Calculated properties

Formula	Symmetry	Case	Theory	Remark	Result
ScIBr	P2₁/m	ultrathin sheet, N = 4 layers	mBEEF	-	work function 3.37 eV
TiBiO₄	Cmcm	-	GGA-PBEsol	-	cell volume per atom 13.2 Å³ per atom
Ti₆Mo₃WRh₂	I4mm	-	r²SCAN	-	cell volume per atom 15.4 Å³ per atom
NbFeS5	P21/m	-	r2SCAN+rVV10	doubtful; without LO-TO splitting	top zone-centre optical mode 587 cm⁻¹
Ca₂In₂S₅	P3̄m1	ultrathin sheet, 1 monolayer	HSE06+D3	-	mean nearest-neighbour distance 2.544 angstrom; distance between the outermost atomic planes 13.15 angstrom; length of lattice vector a 4.009 angstrom
Fe₅Co₂Ni₅	C2/m	-	r²SCAN	-	density of electronic states g(E) within roughly 0.4 eV on either side of the Fermi level 0.647 states/eV per atom; spin polarization near the Fermi level -59.38 %; maximum atom-resolved spin moment 3.044 μB
Zr₃Co₄Ge₄	C2/m	-	r²SCAN	-	length of lattice vector a 7.618 angstrom; unit-cell edge length b 12.89 angstrom; lattice constant c 3.829 angstrom
Mg₂CdHgSeTe₃	Pm	-	GGA-PBEsol	-	cell volume per atom 32.1 Å³ per atom
Sc₂FePt	-	thin (110)-oriented layer, thickness ~11 Å, Co replacing the outermost Fe atoms	GGA-PBEsol	-	density of electronic states g(E) within roughly 0.2 eV on either side of the Fermi level 0.701 states/eV per atom
Fe6Co3Ni3Pt2	Amm2	-	GGA-PBEsol	-	mass density 11.01 g/cc; mean nearest-neighbour distance 2.430 angstrom; length of lattice vector a 3.978 angstrom; unit-cell edge length b 3.978 angstrom; lattice constant c 20.56 angstrom; average distance from Co to its 8 nearest neighbors 2.453 angstrom
TiSnS₃Se	Imm2	-	PET-OMat-S (machine-learned potential)	-	cell volume per atom 23.4 Å³ per atom
Au₂Al	-	thin (001)-oriented layer, thickness ~11 Å, Ag replacing the outermost Au atoms	LDA	-	work function 4.37 eV
AlGaNb2O8	Cm	-	GGA-PBEsol	doubtful	orientationally averaged effective hole mass (harmonic average) 2.679 m_0
V₃Mo₃Sb₂(101̄0) surface	R32	thickness t = 8.1 Å	HSE	-	theoretical band gap 0.00 eV
Ca2AgCu2	C2/c	(010) surface, 8.4 Å film	r²SCAN	-	density of electronic states g(E) within roughly 0.2 eV on either side of the Fermi level 0.504 states/eV per atom
PtPd₃Bi₈(0001) surface	R3̄	thickness t = 11.7 Å	MS-PBEl	doubtful: it includes the strain energy of another functional's geometry	surface energy per unit area 0.74 J/m²